thortveitite-type indium pyrosilicate, Ge atom occupying an In lattice site (Ge_In), 1 in every 6 substituted by r2SCAN+rVV10 → net μ_spin per cell 1 μ_B, largest single-site spin moment (m_max) 0.267 μ_B
intermetallic ReAl12(001) surface (space group Im-3), 11.2 Å thin film by HSE12s (remark: doubtful: it includes the strain energy of another functional's geometry) → surface energy 1.35 J m⁻²
KLiCu2Cl4 (space group I222), (001) surface, 12.0 Å film by rev-vdW-DF2 (remark: doubtful: the result may owe much to the strain of another method's geometry) → valence band maximum below the vacuum level 5.51 eV
Ta2CN (space group Cmc21), (110) surface, 12.4 Å film by r2SCAN meta-GGA → density of states within about 0.2 eV of the Fermi energy 0.433 states/eV per atom
tin zirconium oxide (SnZrO3) (space group R-3), 2D sheet, 2-layer stack by TASK → effective mass of electrons 1.91 m_e
zirconium vanadium molybdenum germanide (ZrV3Mo2Ge4) (space group Amm2) by DFT-LDA → calculated electronic band gap 0.00 eV
intermetallic Fe3CoNi (space group P4mm) by DFT (PBEsol) → elastic stiffness constant C13 71.13 GPa, elastic stiffness constant C33 170.6 GPa, elastic stiffness constant C44 110.9 GPa, largest single-site spin moment (m_max) 2.554 μ_B, Voigt-Reuss-Hill Poisson ratio ν_VRH 0.252, longitudinal wave speed cL in a polycrystal 4.747 km/s
Sr2CaP4 (space group Fdd2), (010) surface, 8.6 Å film by DFT-LDA → valence band maximum below the vacuum level 3.41 eV